Simulation summary

Formula  Case  Functional  Remark  Initial-state chemical shift of the O 1s binding energy from its mean in the defect-free film [eV]  O 1s binding energy shift without final-state effects, relative to the same atom in the absence of the defect [eV]
InGaZnO4 (amorphous, low density, 5.24 g/cm³)  O atom (neighbours Ga at 1.84 Å (which has 4 O), Ga at 1.88 Å (4 O), In at 2.24 Å (6 O); 3.07 Å from the defect) at an O vacancy holding one H (charge -1; as H on metal; the missing O was bonded to 1 In and 2 Zn; nearest metals Zn at 1.9 Å, In at 2.4 Å, Zn at 2.8 Å, Ga at 3.2 Å and Ga at 3.4 Å)  DFT (r2SCAN)  not checked against measurements; a learned potential made the glass; metals trap two of the electrons, and in HSE06 such forms are almost never as stable as charge +1; without the cell's charged background, about 0.2 eV higher per unit of positive charge; with the core hole its sign may differ  0.27  -0.60